First-principles data

| formula | functional | remark | log10 of the forward rate coefficient in s⁻¹ at 200 °C | log10 of the forward rate coefficient in s⁻¹ at 300 °C | log10 of the forward rate coefficient in s⁻¹ at 400 °C | log10 of the reverse rate constant in s⁻¹ at 300 °C, per site at unit coverages |
|---|---|---|---|---|---|---|
| the reaction CH2OH* → HCHO* + H* on Mo(111) | harmonic transition-state theory on optB88-vdW//rev-vdW-DF2 | the same calculation in rev-vdW-DF2 missed its lab check on barriers | 9.6 | 10.2 | 10.7 | 0.7 |
| elementary step COOH* → CO<sub>2</sub>* + H* at the Co/Si-terminated (100) surface of CoSi | harmonic transition-state theory on RPBE//rev-vdW-DF2 | - | 2.1 | 4.1 | 5.4 | 4.1 |